{"formula": "single oxygen vacancy near the interface between (100)-oriented orthorhombic HfO₂ and the amorphous SiO₂ beneath it", "case": "layer: amorphous SiO₂, distance from interface 1: 4.4 Å, bonded atoms: 2 Si", "xc": "DFT-HSE06", "remark": "one site in one model; shallow levels aren't counted", "stable charge q for EF at the VBM of orthorhombic HfO₂ [e]": 2, "stable charge state with the Fermi level at the CBM of orthorhombic HfO₂ [e]": 0.00}